Computed values

- MnRu (space group #221): time-dependent r2SCAN position of the main maximum of −Im(1/ε) in TD-DFT 27.4 eV
- Re₃BeAlSi₄ (space group #8): time-dependent LDA position of the main maximum of −Im(1/ε) in TD-DFT 22.4 eV